With HSE06+D3, we obtain for Cu4TeI2 (P-3m1) a theoretical minimum vertical gap between the valence and conduction bands of 1.60 eV, a volumetric mass density of 6.77 g cm⁻³ and an energy relative to competing phases of 50 meV/atom.